With r2SCAN meta-GGA, we obtain for orthorhombic Ba2GeSe [Cmcm, No. 63] a free path beyond which half of the heat is carried at 300 K by the Boltzmann equation in r2SCAN of 25.6 nm and a share of the heat-carrying phonons' scattering that is by four-phonon collisions at 300 K by the Boltzmann equation in r2SCAN of 9.7 %.

Calculations on hexagonal Y3CuGeSe7 [P63, No. 173] with an optimally tuned hybrid (PBE-based) yield a tuned share of exact exchange at short range of 29.7 % and a spread of the Wannier function that it's tuned on of 2.82 Å².

Calculations on cubic ordered Mg0.75Cd0.25S [P-43m, No. 215] with r²SCAN+rVV10 yield a shear modulus of 19 GPa and a Young's modulus of 52 GPa.

With phonons at Γ and the response to a field (r²SCAN+rVV10), we obtain for trigonal YCuTe2 [P3m1, No. 156] (temperature: 600, bands: hse06, carriers: electrons, doping: 19) a static permittivity, as AMSET was given it of 16.6 and a polar phonon's effective energy of 22 meV.

With r²SCAN+rVV10, we obtain for triclinic Bi3VO7 [P-1, No. 2] a density of 7.83 g/cm³, an energy above competing phases of 17 meV/atom and a cohesive energy of 4.76 eV/atom.

With HSE06 hybrid DFT, we obtain for monoclinic ZnMoO4 [P2/c, No. 13] a calculated least direct gap of 3.55 eV and a calculated band gap with spin-orbit coupling of 3.55 eV. When it is measured, the band gap is 3.22 eV (wolframite).

With r²SCAN+rVV10, we obtain for orthorhombic ordered Hg0.25Zn0.75Te [Pmn21, No. 31] a lattice thermal conductivity along a at 300 K by the Boltzmann equation in r2SCAN of 2.48 W/(m K), a lattice thermal conductivity along b at 300 K by the Boltzmann equation in r2SCAN of 2.05 W/(m K), a lattice thermal conductivity along c at 300 K by the Boltzmann equation in r2SCAN of 2.89 W/(m K), a free path beyond which half of the heat is carried at 300 K by the Boltzmann equation in r2SCAN of 91.2 nm, a mean lattice thermal conductivity with one isotope of each element at 300 K by the Boltzmann equation in r2SCAN of 2.50 W/(m K) and a share of the heat-carrying phonons' scattering that is by four-phonon collisions at 300 K by the Boltzmann equation in r2SCAN of 22.5 %.

Calculations on the (010) surface plane of monoclinic CsAsTe2 [P21/c, No. 14] with r²SCAN+rVV10 yield a surface energy of 0.25 J/m².

With HSE06 hybrid DFT, we obtain for CaV3O7 [Pnma] a free path beyond which half of the heat is carried at 300 K by the Boltzmann equation in HSE06 of 27.0 nm and a share of the heat-carrying phonons' scattering that is by four-phonon collisions at 300 K by the Boltzmann equation in HSE06 of 11.9 %.

Calculations on Sc2GaAs [Cmcm] with r2SCAN meta-GGA yield a shear modulus of 53 GPa and a Young's modulus of 131 GPa.

With HSE06 hybrid DFT, we obtain for tetragonal CuZn2GaTe4 [I-42m, No. 121] a lattice thermal conductivity along a at 300 K by the Boltzmann equation in HSE06 of 10.51 W/(m K), a lattice thermal conductivity along b at 300 K by the Boltzmann equation in HSE06 of 10.51 W/(m K), a lattice thermal conductivity along c at 300 K by the Boltzmann equation in HSE06 of 10.98 W/(m K), a free path beyond which half of the heat is carried at 300 K by the Boltzmann equation in HSE06 of 183.3 nm, a mean lattice thermal conductivity with one isotope of each element at 300 K by the Boltzmann equation in HSE06 of 10.90 W/(m K) and a share of the heat-carrying phonons' scattering that is by four-phonon collisions at 300 K by the Boltzmann equation in HSE06 of 14.8 %.

Calculations on Cd2Sn2AsP3 [C2] with r²SCAN+rVV10 yield a lattice thermal conductivity along a at 300 K by the Boltzmann equation in r2SCAN of 12.41 W/(m K), a lattice thermal conductivity along b at 300 K by the Boltzmann equation in r2SCAN of 11.12 W/(m K), a lattice thermal conductivity along c at 300 K by the Boltzmann equation in r2SCAN of 12.29 W/(m K), a free path beyond which half of the heat is carried at 300 K by the Boltzmann equation in r2SCAN of 328.6 nm, a mean lattice thermal conductivity with one isotope of each element at 300 K by the Boltzmann equation in r2SCAN of 12.31 W/(m K) and a share of the heat-carrying phonons' scattering that is by four-phonon collisions at 300 K by the Boltzmann equation in r2SCAN of 17.0 %.

Calculations on BaPo [Fm-3m] with r2SCAN meta-GGA yield a lattice thermal conductivity along a at 300 K by the Boltzmann equation in r2SCAN of 5.60 W/(m K), a lattice thermal conductivity along b at 300 K by the Boltzmann equation in r2SCAN of 5.60 W/(m K), a lattice thermal conductivity along c at 300 K by the Boltzmann equation in r2SCAN of 5.60 W/(m K), a free path beyond which half of the heat is carried at 300 K by the Boltzmann equation in r2SCAN of 31.2 nm, a mean lattice thermal conductivity with one isotope of each element at 300 K by the Boltzmann equation in r2SCAN of 5.61 W/(m K) and a share of the heat-carrying phonons' scattering that is by four-phonon collisions at 300 K by the Boltzmann equation in r2SCAN of 18.6 %.

Calculations on Na6SnBr8 [Fm-3m] with HSE06 hybrid DFT yield a calculated band gap of 3.92 eV.

Calculations on tetragonal Cu4Au5 [I4/mmm, No. 139] with r2SCAN meta-GGA yield a shear modulus of 29 GPa and a Young's modulus of 81 GPa.

Calculations on epsilon-W2C (wavelength: 633, thickness: 10) with DFT (PBEsol) yield a least plasma energy over polarisations of 4.98 eV, a ratio of the second-greatest to the greatest of the three principal plasma energies of 0.98, a reflectance at 633 nm of 52 %, a plasmonic quality −ε1/ε2 at 633 nm of 0.00, a lightness L* of 77 and a redness a* of 0.00.

Calculations on monoclinic HfW2O8 [C2/c, No. 15] with HSE06 hybrid DFT yield a calculated band gap of 4.66 eV.

With DD-r²SCANH with spin-orbit coupling, we obtain for ZnAl2GeN4 [Pmn21] a calculated band gap of 5.12 eV.

With r2SCAN meta-GGA, we obtain for chalcopyrite AgGaSe2 [I-42d] a density of 5.60 g/cm³, an energy above competing phases of -40 meV/atom and a cohesive energy of 3.23 eV/atom. Experimentally, AgGaSe2 (I-42d) has a density of 5.71 g/cm³ (single crystal) and a cohesive energy of 3.651 eV per atom (mass spectrometry).

With r²SCAN+U, we obtain for monoclinic ZnNiGe2O6 [C2/c, No. 15] a largest atomic moment of 1.71 μB, a magnetisation of 0.00 T and a lead of parallel spins over the best other order of -2 meV per magnetic atom.

Calculations on the (121) surface of PdSe [P42/m] with r2SCAN meta-GGA yield a surface energy of 0.73 J/m².

Calculations on the (010) surface of CaGe [Cmcm] with r²SCAN+rVV10 yield a surface energy of 0.65 J/m².

With the Boltzmann equation for a metal (r²SCAN, scaled by Ziman's formula, with PBEsol's spin-orbit correction), we obtain for AuCdSn [F-43m] a phonon-limited resistivity at 77 K by Ziman's formula in r2SCAN, with any correction for spin-orbit coupling of 1.99 μΩ cm.

Calculations on orthorhombic MgCd2S3 [Cmc21, No. 36] with PBEsol, with HSE06's band energies yield an acoustic phonons' share of the holes' resistance, to the nearest 5% of 15 %, a momentum relaxation time of holes of 16 fs, a hole mobility from full matrix elements, along the best axis of 19 cm²/(V s), a size of the Seebeck coefficient with 10¹⁸ holes per cm³, by that model of 560 μV/K, a holes' density-of-states mass on HSE06's bands of 1.89 mₑ and a weighted hole mobility, the mobility times the density-of-states mass to the power 3/2 of 44 cm²/(V s).

Calculations on SrTi2Bi2O [P4/mmm] with r²SCAN+rVV10 yield an energy of formation of -1.39 eV per atom.

Calculations on monoclinic BaSr5O6 [C2/m, No. 12] with r2SCAN meta-GGA yield an energy of formation of -2.92 eV per atom.

With HSEsol, we obtain for trigonal BaLa4Ti4O15 [P3c1, No. 158] an energy of formation of -3.54 eV per atom.

Calculations on monoclinic CaWN3 [C2/m, No. 12] with r2SCAN meta-GGA yield a net moment of 0.00 μB per atom.

With r2SCAN meta-GGA, we obtain for tetragonal Zr4RhAg [P4/mmm, No. 123] a shear modulus of 47 GPa and a Young's modulus of 125 GPa.

Calculations on the (010) surface plane of orthorhombic Ba2La2O5 [Cmce, No. 64] with r2SCAN meta-GGA yield a surface energy of 0.74 J/m².

Calculations on tetragonal Ca2Pd3Sb4 [I4/mmm, No. 139] with r2SCAN meta-GGA yield a density of 6.96 g/cm³, an energy above competing phases of 20 meV/atom, a cohesive energy of 3.72 eV/atom and a states at Fermi level of 0.40 per eV per atom.

With HSE06 hybrid DFT, we obtain for bazirite (BaZrSi3O9) a calculated band gap of 6.52 eV.